Computed values

PBE+D3(BJ) predicts that a freestanding sheet of monoclinic ZrHfS2Se2 [Cm] (2-layer) has a cleavage energy E_cl of 0.43 J/m².

optB88-vdW predicts that V_C[0] (next to 6 Ta) in trigonal NbTa2C3 [P-3m1] (24-atom cell, chemical potentials of the pure elements) (remark: doubtful: it includes the strain energy of another functional's geometry) has a defect formation enthalpy ΔH_f of 1.06 eV.

HSE06@PBE predicts that the (11-20) face of WZ indium phosphide (4.2 Å thick) has an E_vac − E_CBM of 3.32 eV. Measurements on InP (F-43m) find an electron affinity of 4.5 eV.

PBE gives HfZr2N3 [C2/m] a minimum interatomic distance of 2.247 Å.

HSE06 predicts that Cl_O (next to 2 Ta) in tetragonal NbTaK2O6 [P4/mmm] (Cl doping level: 8.33%) has a calculated E_gap (HOMO-LUMO) of 0.000 eV.

r2SCAN predicts that tetragonal CdPb4Te5 [I4/m] has a cell volume per atom of 33.5 A^3/atom.

PBEsol predicts that the (11-20) face of trigonal Mg3HgS2Te2 [P3m1] (10.8 Å thick) has a specific surface energy of 0.26 J/m².

MEAM (force field) predicts that the (10-10) face of hcp yttrium [P6_3/mmc] (18.7 Å thick) has a specific surface energy of 1.59 J/m².

PBE gives Al4P2AsSb [R3m] a hole effective mass m_h* harmonically averaged over directions of 0.267 mₑ, a G_VRH of 39.04 GPa, a Young's modulus (Voigt–Reuss–Hill average) of 98.19 GPa, a stiffness matrix element C11 of 125.6 GPa and a stiffness matrix element C12 of 40.44 GPa.

PET-MAD-S 1.6 (machine-learned potential) gives monoclinic ZrGe2Si3N8 [Pm] (remark: doubtful: the cell and its end members may not have kept one structure) an alloy formation enthalpy from the Pm parent compounds Ge3Si3N8 and Zr3Si3N8 of 49.12 meV per atom.

PET-OMat-S (machine-learned potential) predicts that Te_Cl in antiperovskite lithium oxychloride (site fraction 1/8) has a substitutional energy of 3.40 eV.

LDA predicts that GdCo3B2 [P6/mmm] has an a-axis length of 4.931 Å and a unit-cell edge length c of 2.934 Å. As measured, GdCo3B2 (P6/mmm) has a = 5.056 Å (298 K).

LDA gives orthorhombic Ni4PdCoSi12 [Cmmm] a N(E) within ~0.4 eV of E_F of 0.232 states/eV per atom.

PBE predicts that Se substituting for I (4-fold site) in BaI2 [P-62m] (16.7% Se) has an a-axis length of 9.235 Å, a unit-cell edge length c of 5.251 Å, an average of the 4 shortest interatomic distances from the doping site of 3.245 Å and a change in average atomic volume of -3.521 %.

MACE-MPA-0 (machine-learned potential) predicts that monoclinic SiGe3 [Cm] has a cell volume per atom of 23.7 A^3/atom.

PBE gives the (100) face of orthorhombic SRO (8.2 Å thick) (remark: doubtful: it includes the strain energy of another functional's geometry) a specific surface energy of 1.05 J/m².

PBE gives rhombohedral InKS2 [R-3m] a calculated direct band gap of 2.143 eV.

PBEsol predicts that P_C (next to 1 Si and 3 Ti) in trigonal TiSiC2 [P3m1] (biaxially strained by -1.5% in the ordered crystal's own (0001) plane, 1 out of 16) has an a-axis length of 3.131 Å, a unit-cell edge length c of 10.89 Å, an average of the 4 shortest interatomic distances from the doping site of 2.245 Å and a change in average atomic volume of 2.094 %.

LDA gives the (110) face of orthorhombic Cu2AgPt [Pmm2] (4.4 Å thick) a vacuum work function of 5.45 eV.

PBEsol predicts that monoclinic GeSnSi4N8 [Pm] has an electron effective mass of 0.42 mₑ.

SevenNet-l3i5 (machine-learned potential) gives Ca2Ir2S5O [Amm2] a θ_D^el of 218.9 K.

PBE+D3(BJ) predicts that monoclinic Sb4SSe3I4 [Pm] has an a-axis length of 8.587 Å, a lattice parameter b of 4.095 Å and a unit-cell edge length c of 10.33 Å.

r2SCAN+D3(BJ) gives a freestanding sheet of rhombohedral tungsten disulfide (2-layer) a cleavage energy E_cl of 0.47 J/m².

RPBE+SOC gives a sheet of GeSe2 [P-3m1] (2 layers) a calculated bandgap of 0.00 eV. In experiments on bulk GeSe2 (amorphous), the optical gap is 2.1 eV (298 K).